In2SnGeO7 (No. 8) | r²SCAN+rVV10 (remark: doubtful: it includes the strain energy of another functional's geometry) | mixing energy relative to In2Ge2O7 and In2Sn2O7 in the C2/m structure -9.420 meV per atom